Calculated properties

tetragonal CuLa<sub>2</sub>Ca (P4/mmm)
functional: WC
volume: 31.1 Å³/atom

tetragonal Al<sub>2</sub>CuAuTe<sub>4</sub> (I-42m)
functional: DFT-PBEsol
volume: 28.1 Å³/atom